Computed values

Ta4Co8Ga3Al in I4/mmm, tetragonal; r²SCAN, from the Fermi surface; mean plasma frequency: 3.03 eV
NiPdPb3 in Pnma, orthorhombic; PBEsol; bulk modulus: 83 GPa